DFT results

In-Ga-O in the amorphous phase (In:Ga at. ratio 1:5), H atom (neighbours Ga at 1.54 Å (which has 3 O), Ga at 1.93 Å (4 O); nearest O at 2.29 and 2.46 Å) at an O vacancy holding one H (charge -1; as H on metal; the missing O was bonded to 3 Ga; nearest metals Ga at 1.7 Å, Ga at 1.8 Å, Ga at 2.2 Å, In at 3.2 Å and Ga at 3.4 Å) / r²SCAN (remark: such values missed their lab check, which had only other elements; a learned potential made the glass; metals trap two of the electrons, and in HSE06 such forms are almost never as stable as charge +1) / quadrupole coupling C_Q of ²H: 0.101 MHz / field-gradient asymmetry η: 0.16
amorphous mixed oxide of indium, gallium and zinc in the atomic proportions 3:1:1, H atom (of a hydroxyl; nearest O at 0.984 and 1.93 Å; its O has Ga at 1.92 Å (which has 6 O), Zn at 2.03 Å (5 O), In at 2.59 Å (6 O)) at interstitial H (charge +1; as a hydroxyl; nearest metals Ga at 2.4 Å, Zn at 2.4 Å, Zn at 2.7 Å, In at 3.0 Å and In at 3.2 Å) / LAK on r²SCAN geometries (remark: such values missed their lab check, which had only other elements; a learned potential made the glass) / quadrupole coupling C_Q of ²H: 0.239 MHz / field-gradient asymmetry η: 0.08
amorphous Ga-Zn oxide (Ga:Zn = 2:1), H atom (of a hydroxyl; nearest O at 0.996 and 1.71 Å; its O has Ga at 1.85 Å (which has 4 O), Ga at 1.90 Å (4 O)) at interstitial H (charge -1; as a hydroxyl; nearest metals Ga at 2.4 Å, Ga at 2.4 Å, Ga at 2.6 Å, Ga at 2.9 Å and Ga at 3.0 Å) / HSE06 on r²SCAN geometries (remark: such values missed their lab check, which had only other elements; a learned potential made the glass; metals trap two of the electrons; includes a lasting rearrangement of the glass) / quadrupole coupling C_Q of ²H: 0.201 MHz / field-gradient asymmetry η: 0.11
amorphous In-Ga-Zn oxide (In:Ga:Zn = 1:4:1), H atom (neighbours In at 1.78 Å (which has 5 O); nearest O at 2.53 and 2.65 Å) at an O vacancy holding two H (charge 0; as two H on metals; the missing O was bonded to 1 In, 1 Ga and 1 Zn; nearest metals Zn at 2.1 Å, Ga at 2.2 Å, In at 2.6 Å, Ga at 2.8 Å and Zn at 3.1 Å) / r²SCAN (remark: such values missed their lab check, which had only other elements; a learned potential made the glass) / quadrupole coupling C_Q of ²H: 0.049 MHz / field-gradient asymmetry η: 0.15